Calculated properties

PdTa12Mo11O48 [Fmmm] by r2SCAN+U -> crystallographic density D_x 7.89 g/cc, energy above the convex hull of competing phases 56 meV per atom
N3 Sr1 Zr2 [P63/mmc] by r2SCAN meta-GGA -> compression modulus 181 GPa